Computed values

r2SCAN+rVV10 predicts that amorphous silicon calcium oxynitride (Ca/(Si+Ca) = 0.06, N/(N+O) = 0.8) (remark: a learned potential made the glass) has a vibrational specific heat (harmonic, T = 100 K) of 0.176 J/(g K), a vibrational specific heat (harmonic, T = 150 K) of 0.326 J/(g K), a vibrational specific heat (harmonic, T = 200 K) of 0.464 J/(g K), a vibrational specific heat (harmonic, T = 250 K) of 0.586 J/(g K), a vibrational specific heat (harmonic, T = 300 K) of 0.689 J/(g K) and a vibrational specific heat (harmonic, T = 400 K) of 0.844 J/(g K). r2SCAN+rVV10 predicts that amorphous La0.58Sr0.42O1.29 (remark: a learned potential made the glass) has a vibrational specific heat (harmonic, T = 500 K) of 0.393 J/(g K) and a vibrational specific heat (harmonic, T = 600 K) of 0.399 J/(g K).